DFT results

a free-standing (100) film of 8 cation layers cut from polar orthorhombic (Pca21) HfO2, polar axis c, bare | r2SCAN+rVV10 (remark: not checked against measurements) | distance between cation planes 1 and 2, counting inward from the surface (average of top and bottom faces) 2.646 angstrom | distance between cation planes 2 and 3, counting inward from the surface (average of top and bottom faces) 2.632 angstrom | distance between cation planes 3 and 4, counting inward from the surface (average of top and bottom faces) 2.620 angstrom | distance between cation planes 4 and 5, counting inward from the surface (average of top and bottom faces) 2.618 angstrom
a free-standing (100) film of 6 cation layers cut from monoclinic (P21/c) ZrO2, with 1 × (O replaced by 2 F) on each face per 28 Å² cell | r2SCAN+rVV10 (remark: not checked against measurements) | distance between cation planes 1 and 2, counting inward from the surface (average of top and bottom faces) 2.284 angstrom | distance between cation planes 2 and 3, counting inward from the surface (average of top and bottom faces) 2.804 angstrom | distance between cation planes 3 and 4, counting inward from the surface (average of top and bottom faces) 2.258 angstrom
slab model of the orthorhombic Pca21 Hf0.5Zr0.5O2 (111) surface (free-standing, 5 cation layers), polar axis c, Hf and Zr in alternate planes, with 1 × (O replaced by N on the positive face and O replaced by F on the negative face) per 45 Å² cell | r2SCAN+rVV10 (remark: not checked against measurements) | distance between cation planes 1 and 2, counting from the positively polarised side 2.918 angstrom | distance between cation planes 2 and 3, counting from the positively polarised side 2.952 angstrom | distance between cation planes 3 and 4, counting from the positively polarised side 2.954 angstrom | distance between cation planes 4 and 5, counting from the positively polarised side 2.937 angstrom
unsupported 4-cation-layer slab model of the brookite TiO2 (210) surface, clean slab, indexed to a 9.2 × 5.4 × 5.1 Å bulk cell | r2SCAN+rVV10 (remark: not checked against measurements) | distance between cation planes 1 and 2, counting inward from the surface (average of top and bottom faces) 3.492 angstrom | distance between cation planes 2 and 3, counting inward from the surface (average of top and bottom faces) 3.476 angstrom